DFT results

At the r2SCAN+rVV10 level, the reaction Hf-O + H2O → Hf-OH + H-O of one molecule with one Hf-O bond in amorphous HfSiO4 (at one 2.1 Å bond picked for a low transition state, with the attacked Hf bonded to 5 O, and the leaving O to 3 Hf at angles of 97° and 108° to the bond, in the product) (remark: a learned potential made the glass; the attacked bond doesn't fully break) shows a leaving-group distance d(Hf–O_lg) at the attacked Hf of 2.60 Å, a Hf···O separation of the attacked centre and the guest molecule's O of 1.98 Å, a distance between the O of the molecule and the transferred H of 1.65 Å and a distance of the transferred hydrogen atom from the leaving oxygen atom of 1.00 Å.
According to r2SCAN+rVV10, tetrakis(dimethylamido)hafnium adsorbed on a full inhibitor layer of bis(dimethylamino)dimethylsilane (bound by SiMe2(NMe2)2 + H* → SiC4H12N* + C2H7N; 2.1 per nm²) on non-crystalline SiO₂ with 4.1 surface OH groups per square nanometer (simulation cell cross-section 1.45 nm²) (remark: not checked against measurements; one patch of a glass that a learned potential made; the slab has a lower form) has a molecular adsorption energy (negative if bound) of -0.72 eV.
At the RPBE//rev-vdW-DF2 level, the surface reaction SiH₃Cl_ads → SiH₂Cl_ads + H_ads on single-crystal W(110) (remark: not checked against measurements) shows a ΔE_rxn (species adsorbed separately) of -0.40 eV.
At the HSE06 level, Sn on Ga's site next to Zn on Ga's site in InGaZnO4 [P2/m] (with its cations ordered, in its lowest form at each charge) (remark: not checked against measurements) shows a minimum principal component of the elastic dipole tensor for q = 0 (positive = expansive) of 9.7 eV, a median of the three elastic dipole tensor eigenvalues for the defect with charge 0 (positive when the crystal tends to expand) of 11.4 eV and a largest eigenvalue of the defect force-dipole tensor at charge 0 (positive when the defect expands the lattice) of 11.6 eV.